Task: estimate the rev-vdW-DF2 on r2SCAN+rVV10 geometries result for one Ru adatom on free-standing monolayer 1H-MoS2 with two S vacancies, one per face at the closest possible separation, under 2% biaxial tensile strain (remark: not checked against measurements; assumes that the spin changes freely; leaving the opening costs more).
Answer: permeation barrier across the sheet, referenced to the landing site 1.28 eV

Q: What does RPBE on r2SCAN+rVV10 geometries give for one Sn atom on free-standing single-layer 1H-MoS2 with 3 vacant S columns around one ring (remark: not checked against measurements; leaving the opening costs more)?
A: The permeation barrier across the sheet, referenced to the landing site is 2.78 eV.

Q: What does rev-vdW-DF2 on r2SCAN+rVV10 geometries give for one Pb atom on suspended single-layer 1H-WSe2 with two vertically aligned Se vacancies, one per face (remark: not checked against measurements)?
A: The permeation barrier across the sheet, referenced to the landing site is 3.62 eV.

Task: estimate the rev-vdW-DF2 on r2SCAN+rVV10 geometries result for a single W adatom on freestanding graphene with one C vacancy, lattice expanded 2% in both in-plane directions (remark: not checked against measurements; leaving the opening costs more).
Answer: permeation barrier across the sheet, referenced to the landing site 3.72 eV

Task: estimate the rev-vdW-DF2 result for Ir adatom on free-standing O-doped 1H-TaS2 monolayer (one upper-face S replaced by O) (remark: not checked against measurements; a trap on the path costs more to leave; from below, a trap on the path costs more to leave).
Answer: penetration barrier from above, relative to the landing site 1.80 eV and out-of-plane diffusion barrier across the sheet from the bottom side, from the landing site 2.22 eV

Q: What does rev-vdW-DF2 give for one Sc atom on suspended single-layer 1H-TaS2 with two vertically aligned S vacancies, one per face (remark: not checked against measurements)?
A: The permeation barrier across the sheet, referenced to the landing site is 2.81 eV.

Q: What does RPBE on r2SCAN+rVV10 geometries give for K adatom on free-standing O-doped 1H-WS2 monolayer (one upper-face S replaced by O) (remark: not checked against measurements)?
A: The penetration barrier from above, relative to the landing site is 11.37 eV and the out-of-plane diffusion barrier across the sheet from the bottom side, from the landing site is 11.00 eV.

Q: What does HSE06+rVV10 on r2SCAN+rVV10 geometries give for one Cs atom on free-standing graphene with a single C vacancy whose 3 rim atoms are replaced by N (remark: not checked against measurements; assumes that the spin changes freely)?
A: The permeation barrier across the sheet, referenced to the landing site is 11.91 eV.

Q: What does rev-vdW-DF2 on r2SCAN+rVV10 geometries give for Ga single atom on freestanding graphene with a V_6 hole (one C6 ring removed) edged by 6 substitutional N atoms (remark: not checked against measurements; leaving the opening costs more)?
A: The permeation barrier across the sheet, referenced to the landing site is 0.05 eV.

Q: What does HSE06+rVV10 on r2SCAN+rVV10 geometries give for single Cu atom on suspended single-layer GaS with one V_S in the top face (remark: not checked against measurements; a trap on the path costs more to leave; from below, a trap on the path costs more to leave; leaving the opening costs more)?
A: The penetration barrier from above, relative to the landing site is 1.50 eV and the out-of-plane diffusion barrier across the sheet from the bottom side, from the landing site is 0.71 eV.

Task: estimate the HSE06+rVV10 on r2SCAN+rVV10 geometries result for one Na atom on free-standing pristine monolayer 1T-PtSe2 (remark: not checked against measurements).
Answer: permeation barrier across the sheet, referenced to the landing site 4.32 eV

Task: estimate the rev-vdW-DF2 on r2SCAN+rVV10 geometries result for one Zr atom on a free-standing graphene membrane with a H-terminated nanopore made by removing one six-membered ring, with 6 rim atoms bearing one H each (remark: not checked against measurements).
Answer: permeation barrier across the sheet, referenced to the landing site 0.81 eV

Task: estimate the rev-vdW-DF2 on r2SCAN+rVV10 geometries result for one Zn atom on free-standing monolayer 1H-WS2 with two neighbouring S vacancies in the upper face (remark: not checked against measurements; assumes that the spin changes freely).
Answer: penetration barrier from above, relative to the landing site 3.83 eV and out-of-plane diffusion barrier across the sheet from the bottom side, from the landing site 3.83 eV

Task: estimate the RPBE on r2SCAN+rVV10 geometries result for one Ag adatom on free-standing monolayer 1H-MoS2 with two S vacancies, one per face at the closest possible separation, under 4% biaxial tensile strain (remark: not checked against measurements; assumes that the spin changes freely).
Answer: permeation barrier across the sheet, referenced to the landing site 2.00 eV

Task: estimate the r2SCAN+rVV10 result for one Pb atom on free-standing monolayer 1H-WS2 with two S vacancies, one in each face and as close as they can be (remark: not checked against measurements).
Answer: permeation barrier across the sheet, referenced to the landing site 5.41 eV

Q: What does RPBE on r2SCAN+rVV10 geometries give for single Li adatom on a free-standing pristine 1T-TiS2 monolayer (remark: not checked against measurements)?
A: The permeation barrier across the sheet, referenced to the landing site is 2.87 eV.

Q: What does rev-vdW-DF2 give for one Ga atom on suspended single-layer 1H-TaS2 with two vertically aligned S vacancies, one per face (remark: not checked against measurements)?
A: The permeation barrier across the sheet, referenced to the landing site is 1.21 eV.

Task: estimate the r2SCAN+rVV10 result for one Se atom on free-standing graphene with a six-atom hole (one ring) (remark: r2SCAN+rVV10 missed the one such barrier measured; the atom falls into the opening, which then holds it).
Answer: activation energy for crossing the sheet from the site where it lands 0.00 eV

Q: What does r2SCAN+rVV10 give for one Y atom on a free-standing 1H-WS2 sheet missing one complete WS_6 trigonal prism (remark: not checked against measurements; the empty opening is metastable; leaving the opening costs more)?
A: The permeation barrier across the sheet, referenced to the landing site is 0.64 eV.

Q: What does HSE06+rVV10 on r2SCAN+rVV10 geometries give for one Fe adatom on free-standing monolayer h-BN with a tetravacancy (one N and its three neighbours removed) with O substituted at all 6 rim sites (remark: not checked against measurements)?
A: The permeation barrier across the sheet, referenced to the landing site is 0.59 eV.

Task: estimate the RPBE on r2SCAN+rVV10 geometries result for one Na atom on free-standing monolayer 1H-WS2 with two neighbouring S vacancies in the upper face (remark: not checked against measurements).
Answer: penetration barrier from above, relative to the landing site 7.72 eV and out-of-plane diffusion barrier across the sheet from the bottom side, from the landing site 7.41 eV

Task: estimate the rev-vdW-DF2 on r2SCAN+rVV10 geometries result for one Ag atom on free-standing monolayer h-BN with a single N vacancy (remark: not checked against measurements).
Answer: penetration barrier from above, relative to the landing site 3.52 eV and out-of-plane diffusion barrier across the sheet from the bottom side, from the landing site 3.52 eV

Q: What does r2SCAN+rVV10 give for Ga adatom on a free-standing 1T-PtS2 monolayer with a nearest-neighbour S divacancy across the layer, one vacancy in the top and one in the bottom face (remark: not checked against measurements; the empty opening is metastable; a trap on the path costs more to leave; leaving the opening costs more)?
A: The permeation barrier across the sheet, referenced to the landing site is 0.77 eV.

Q: What does RPBE on r2SCAN+rVV10 geometries give for Li adatom on a free-standing 1T-HfSe2 monolayer with a nearest-neighbour Se divacancy across the layer, one vacancy in the top and one in the bottom face (remark: not checked against measurements; the empty opening is metastable)?
A: The permeation barrier across the sheet, referenced to the landing site is 1.13 eV.

Q: What does HSE06+rVV10 on r2SCAN+rVV10 geometries give for Cr adatom on a free-standing 1T-PtS2 monolayer with a nearest-neighbour S divacancy across the layer, one vacancy in the top and one in the bottom face (remark: not checked against measurements; may not be converged; the empty opening is metastable; a trap on the path costs more to leave; the highest hop lies on one face, not in the crossing; leaving the opening costs more)?
A: The permeation barrier across the sheet, referenced to the landing site is 0.40 eV.

Task: estimate the r2SCAN+rVV10 result for single Ir atom on a pristine 2D InSe sheet, one monolayer thick and freestanding (remark: not checked against measurements; a trap on the path costs more to leave).
Answer: permeation barrier across the sheet, referenced to the landing site 0.73 eV

Q: What does r2SCAN+rVV10 give for one Al atom on free-standing graphene with a divacancy whose 4 rim atoms are replaced by N (remark: not checked against measurements; the atom falls into the opening, which then holds it; leaving the opening costs more)?
A: The permeation barrier across the sheet, referenced to the landing site is 0.00 eV.

Task: estimate the RPBE on rev-vdW-DF2 geometries result for single Cd atom on freestanding pristine monolayer TaS2 in the 1H phase (remark: not checked against measurements).
Answer: permeation barrier across the sheet, referenced to the landing site 4.45 eV

Task: estimate the r2SCAN+rVV10 result for In adatom on free-standing O-doped 1H-WSe2 monolayer (one upper-face Se replaced by O) (remark: not checked against measurements).
Answer: penetration barrier from above, relative to the landing site 5.74 eV and out-of-plane diffusion barrier across the sheet from the bottom side, from the landing site 5.22 eV

Q: What does RPBE on r2SCAN+rVV10 geometries give for Rh adatom on a free-standing 1T-TiS2 monolayer with a nearest-neighbour S divacancy across the layer, one vacancy in the top and one in the bottom face (remark: not checked against measurements; the empty opening is metastable; a trap on the path costs more to leave; assumes that the spin changes freely)?
A: The permeation barrier across the sheet, referenced to the landing site is 0.45 eV.

Task: estimate the r2SCAN+rVV10 result for single K adatom on a free-standing pristine 1T-HfS2 monolayer (remark: not checked against measurements; may not be converged).
Answer: permeation barrier across the sheet, referenced to the landing site 7.02 eV

Task: estimate the r2SCAN+rVV10 result for one Na atom on free-standing monolayer 1T-SnS2 with two S vacancies, one in each face and as close as they can be (remark: not checked against measurements).
Answer: permeation barrier across the sheet, referenced to the landing site 1.48 eV